Computed values

| formula | symmetry | theory | electrons per atom (filled shells, Dy 5d) | band centre from the Fermi level (filled shells, Dy 5d) [eV] | electrons per atom (filled shells, Pd 4d) | band centre from the Fermi level (filled shells, Pd 4d) [eV] | electrons per atom (filled shells, Ge 4s) | band centre from the Fermi level (filled shells, Ge 4s) [eV] |
|---|---|---|---|---|---|---|---|---|
| PdDyGe | Imm2 | r2SCAN | 2.1 | -2.70 | 9.2 | -3.55 | 1.4 | -8.92 |